With RPBE on r2SCAN geometries, we obtain for the point defect W_V in vanadium(III) nitride in P6̄m2, no. 187 (rich limits from the elemental reference phases or the onset of spontaneous vacancy formation, neglecting secondary compound phases) (remark: not checked against measurements) an E_sol(W), V-rich, μ_W = E_bulk(W) of 1.19 eV and an E_sol(W), N-rich, μ_W = E_bulk(W) of -0.75 eV.